| Formula | Space group | Case | Method | Result |
|---|---|---|---|---|
| Rb2Ni9In7 | P-3m1 | - | r²SCAN+rVV10 | volume 19.3 Å³ per atom |
| AgCd11Zn4Te15Br | Cm | NM calculation | HSEsol | density 5.77 g/cm³ |